Task: estimate the HSE06 on r2SCAN geometries result for an H atom (neighbours Ga at 1.62 Å (which has 3 O), In at 2.14 Å (4 O); nearest O at 2.78 and 2.81 Å) at an O vacancy holding one H (charge 0; as H on metal; the missing O was bonded to 2 In and 1 Ga; nearest metals Ga at 1.7 Å, In at 2.3 Å, In at 3.3 Å, Ga at 3.5 Å and Zn at 3.7 Å) in amorphous phase of InGaZnO₄ (270 K/ps quench) (remark: not checked against measurements; a learned potential made the glass; this form is never the stable one in HSE06).
Answer: isotropic hyperfine constant A_iso of ¹H 11 MHz, ¹H hyperfine coupling tensor principal component (smallest in magnitude) 8.4 MHz, ¹H HFCC (intermediate-magnitude principal component) 8.7 MHz and largest-magnitude principal value of the ¹H hyperfine tensor 16.0 MHz